[DFT-LDA] MgHgZn2S4 in #160, -1.2% (0001) biaxial strain: atomic volume = 21 Å³/atom
[r²SCAN+D3(BJ)] HfSn4S3Se7 in P3m1: atomic volume = 25 Å³/atom
[DFT (PBEsol)] In3Al3P2Sb4 in #156: atomic volume = 29 Å³/atom
[DFT (PBEsol)] Ta3In in #123, +2.4% (100) biaxial strain: atomic volume = 19 Å³/atom
[HSE06 hybrid DFT] Cd3SeC3 in #187: atomic volume = 17 Å³/atom
[WC] Ga2Te5 in #87, +2.4% (001) biaxial strain: atomic volume = 32 Å³/atom
[HSE06 hybrid DFT] MnNi3Ga2 in P-3m1, -1.5% biaxial strain in the (0001) plane (remark: doubtful): atomic volume = 12 Å³/atom
[PET-OMat-S (machine-learned potential)] PtAl3 in #166: atomic volume = 16 Å³/atom